Calculated properties

Calculations on outward diffusion of P at the Si-terminated C49-TiSi2(021) surface (axes a < c < b, 1.2 P atoms/nm², from its most stable site up to 2.37 Å deep to that on the surface) with RPBE on rescaled rev-vdW-DF2 geometries (remark: not checked against measurements; the real surface would probably be partly covered by its own adatoms; a host atom moved far off its site; metastable, as a structure with a displaced host atom lies over 1 eV lower; the saddle leads to a state with a displaced host atom; not the effective barrier, as the route passes a lower minimum that would trap the atom) yield an energy of the saddle point relative to the starting site (without zero-point energy) of 0.02 eV.